[HSE06 hybrid DFT] AlAs, diffusion of aluminum-site tin via aluminum vacancies, charge state -2 (remark: this method missed its lab check): Em (3D) = 1.97 eV